Simulation summary

Calculations on the reaction O-H* + MoOCl4 → O-MoCl4(OH)* on SiOCH, modeled as methylated amorphous SiO2 with 2.8 Si-CH3 and 1.4 OH per nm² (1.45 nm² cell, gas at 10 Pa) with transition-state theory on r2SCAN+rVV10 (remark: this method missed its lab check on sticking probabilities; one patch of a glass that a learned potential made; the product can fall back, so it assumes a further step that takes 1 s; the slab may have a lower form; with estimated vibrations) yield a log10 of net reaction events per site per second at 150 °C, disregarding competing reactions of -13.5, a log10 of net reaction events per site per second at 250 °C, disregarding competing reactions of -13.6, a log10 of net reaction events per site per second at 350 °C, disregarding competing reactions of -13.7 and a log10 of net reaction events per site per second at 450 °C, disregarding competing reactions of -13.7. Calculations on hydrogen at an interstitial site in HfSiO4 (I41/amd, tetragonal) (charge 0, spin 1/2, about C2 symmetry, nucleus: Hf with 8 O at 2.11 to 2.26 Å, 3.23 Å from the atom with the most spin, mean of 2 alike) with r2SCAN on HSE06 geometries (remark: this charge is never the stable one; the isotropic part lacks core polarization) yield an A_iso(¹⁷⁷Hf) of -3.40 MHz and a dipolar ¹⁷⁷Hf hyperfine coupling constant T (A∥ = a_iso + 2T) of 0.21 MHz. Calculations on a single Al self-diffusion hop by the vacancy mechanism in Al8Mo3 (C2/m, monoclinic) (2.71 Å jump with fractional vector 0.26, 0, -0.08, from the 4i Al site whose nearest neighbor is Al at 2.68 Å to an equivalent one, cell with β = 101°) with RPBE (remark: not checked against measurements) yield an energy barrier E_b of 0.43 eV. Calculations on the reaction Ca-O + H2O → Ca-OH + H-O of one molecule with one Ca-O bond in CaMgSi2O6 with an amorphous structure (at one 2.27 Å bond picked as typical, with the attacked Ca bonded to 6 O, and the leaving O to 1 Si and 2 Ca at angles of 117° and 135° to the bond) with r2SCAN+rVV10 (remark: barely checked against measurements; a learned potential made the glass; other bonds change too; probably about 0.2 eV too low, to judge by coupled cluster on molecules; the search is unsure in glasses with a metal; includes the molecule's move from another atom, where it may react more easily; the attacked bond doesn't fully break) yield an E_act with respect to the molecule's most favorable state next to the bond of 1.94 eV. With PBEsol ΔSCF on r2SCAN+rVV10 geometries, we obtain for a Si atom (in C3H9Si; bonded to 3 C, and to O of the surface) of the adsorbed product of the step O-H* + SiMe3(NMe2) → O-SiMe3* + HNMe2 on AlN(10-10), with one OH on each top Al and one H on each top N (coverage 1.08 per nm²) (remark: not checked against measurements; the surface is metastable, as it has a lower form; the product may have lower forms) a chemical shift of the silicon 2p3/2 binding energy relative to Si with one N and 3 C neighbours in N,N-dimethyltrimethylsilylamine vapour of -0.47 eV. With DFT-LDA, we obtain for the nonpolar orthorhombic Pbcn polymorph of HfO2 at an Ti cation fraction of 18.8% (stress-free, one quasi-random Hf26Ti6O64 cell) (remark: not checked against measurements) a shortest axis of the pseudocubic unit cell of 4.818 Å, a length of the middle pseudocubic axis of 5.085 Å and a longest cell edge in the pseudocubic setting of 5.605 Å. With HSE06 ΔSCF, we obtain for the mean line of the regular Zr atoms inside the amorphous Hf0.5Zr0.5O2 in a stack of Hf0.5Zr0.5O2/SiO2 on Si(001) (remark: one small model of the interface) a difference of the Zr 3d binding energy from that of gaseous ZrF4 (the solid's counted from the valence band maximum of Si, and the gas's from the vacuum level) of -8.63 eV. Calculations on an interstitial O2 molecule in a-InZnO with In:Zn = 1:5 (at a site beside a void where it rests at charge 0 as a triplet O2 molecule, with O bonded to no metal, and O bonded to Zn at 2.27 Å) with DD-PBE0 (remark: a learned potential made the glass; not checked against measurements, and a related check on crystals missed; one site in one model) yield an effective correlation energy U_eff of -0.05 eV. Calculations on w-ZnO:Mg with Mg at 66.7% of cation sites ((0001) film at +1% biaxial strain, one quasi-random Mg32Zn16O48 cell, uniform polarization reversal through the layered hexagonal structure) with HSE06 on r2SCAN+rVV10 geometries (remark: not checked against measurements) yield a polarisation switching barrier of 113.2 meV per formula unit. With transition-state theory on rev-vdW-DF2//r2SCAN+rVV10, we obtain for GeH4 adsorbed on 2×1 reconstruction of the Si0.5Ge0.5 (100) surface terminated with one chlorine per dimerized atom (1.22 nm² cell, gas at 10 Pa) (remark: not checked against measurements; one random arrangement of the alloy) a log10 θ_mol,eq (fractional, non-reactive) at 250 °C of -8.7. Calculations on an In atom (bonded to 5 O at 2.08 to 2.19 Å) in amorphous ternary oxide containing indium and zinc in a mole ratio of 5 to 1 (defect-free, quenched sample 2) with r²SCAN (remark: such values missed their lab check, which had only other elements; a learned potential made the glass; the sign means little, as η is near 1) yield a ¹¹⁵In nuclear quadrupole coupling constant (C_Q) of 241 MHz and a quadrupolar asymmetry parameter η_Q of 0.90. Calculations on a pair of neutral Ar and Rb atoms in vacuum (lowest electronic state found, relative to the separate atoms) with scalar-relativistic r2SCAN (remark: not checked against measurements) yield a two-body interaction energy at 1.8 Å separation of 10.66 eV, a two-body interaction energy at 2 Å separation of 5.565 eV, a two-body interaction energy at 2.2 Å separation of 2.844 eV, a two-body interaction energy at 2.4 Å separation of 1.430 eV, a two-body interaction energy at 2.6 Å separation of 0.714 eV and a two-body interaction energy at 2.8 Å separation of 0.360 eV. With HSE06 on r2SCAN geometries, we obtain for an O atom (bonded to 2 In and 1 Ga at 1.89 to 2.13 Å) in amorphous 4:1:1 indium-gallium-zinc oxide (defect-free, quenched sample 1) (remark: such values missed their lab check; a learned potential made the glass) a C_Q(¹⁷O) of 5.94 MHz. Calculations on the gas-phase dissociation Fe(acac)2⁺ → Fe(acac) + acac⁺ (rearranged) (acac: acetylacetonato) with ωB97M-V//ωB97X-D3(BJ) (remark: not checked against measurements; a ground state's spin is unsure) yield a reaction energy for dissociation at 0 K of 6.34 eV. With r2SCAN on r2SCAN+rVV10 geometries, we obtain for the reaction Si-O + H2 → Si-H + H-O of one molecule with one Si-O bond in 7 at.% F-doped silica glass (SiOF) modeled as Si36F8O68 (at one 1.62 Å bond picked as typical, with the attacked Si bonded to 4 O, and the leaving O to 2 Si at an angle of 142° to the bond) (remark: the same calculation in r2SCAN+rVV10 missed its lab check on reaction energies; the glass is a bond-switching model) an E(product) − E(empty glass) − E(free molecule) of 1.25 eV. With r2SCAN with HSE06 band edges, we obtain for a silicon substitutional in diamond-cubic Ge (remark: this method missed its lab check) a sole stable charge state of 0.00 e. With r2SCAN+rVV10//rev-vdW-DF2, we obtain for WOF3 adsorbed on W(110) (remark: the same calculation in rev-vdW-DF2 missed its lab check) an adsorption energy E_ads (negative = bound) of -5.04 eV and an energy of formation from W(s), HF(g), H2O(g) and H2(g) of -4.94 eV. Calculations on the gas-phase dissociative electron attachment e⁻ + SiMe3(NMe2) → SiMe3 + NMe2⁻ with PBE0-D3(BJ)//ωB97X-D3(BJ) (remark: not checked against measurements) yield a thermochemical threshold at 0 K of 3.43 eV. With RPBE on r2SCAN geometries, we obtain for the arsenic recoil atom in GaAs (F-43m, cubic) (bonded to 4 Ga, 144-atom cell at 0 K, kicked about 3° off [110], 33° from pointing at a bonded neighbour, on a line that passes 0.2 Å from the As atom 4.0 Å ahead, one trajectory after a recoil of 27.1 eV) (remark: not checked against measurements) a highest potential energy of any trajectory frame, referenced to the ideal crystal of 18.18 eV. With optB88-vdW//rev-vdW-DF2, we obtain for a TiSi(111) slab (Pnma, orthorhombic) (outer planes as cut: Ti/Ti/Si/Ti at depths of 0.0/0.3/0.5/0.7 Å, axes: 6.5 × 3.6 × 5.0 Å) (remark: not checked against measurements) a work function φ of 3.65 eV. With r²SCAN, we obtain for a vacancy of Ta in amorphous Ta36Si14N50 (mean over sites) (remark: not checked against measurements; a learned potential made the glass; only 1 site gave a value; sites were chosen for an easy hop of the host's atom) a barrier for a nearby tantalum atom to jump into the vacant site of 1.01 eV. With HSE06 on r2SCAN geometries, we obtain for an O atom (bonded to 3 In and 1 Zn; 3.34 Å from the defect) at an O vacancy (charge 0; the missing O was bonded to 2 In and 1 Zn; nearest metals In at 1.4 Å, In at 2.1 Å, Zn at 2.2 Å, In at 3.2 Å and Zn at 3.3 Å) in amorphous 5:1:3 indium-gallium-zinc oxide (remark: such values missed their lab check; a learned potential made the glass) a C_Q(¹⁷O) of 3.35 MHz. Calculations on CH3N/CoSi(100) with mixed Co/Si termination with optB88-vdW//rev-vdW-DF2 (remark: the same calculation in rev-vdW-DF2 missed its lab check) yield a ΔE_form with CH4, NH3 and H2 gases as the energy reference of 0.50 eV. With HSE06 (relaxed in HSE06), we obtain for N on O's site in amorphous In-Ga-Zn oxide (In:Ga:Zn = 2:3:1) (at an O site originally bonded to Ga at 1.84 Å, Ga at 1.85 Å, In at 2.16 Å) (remark: a learned potential made the glass; not checked against measurements, and a related check on crystals missed; one site in one model) a trap depth E_c − E_t (0/+) of 1.85 eV, a trap depth E_c − E_t (-/0) of 0.96 eV, a trap level E_t − E_v (-/+) of 1.39 eV, a trap level E_t − E_v (0/+) of 0.94 eV and a trap level E_t − E_v (-/0) of 1.83 eV.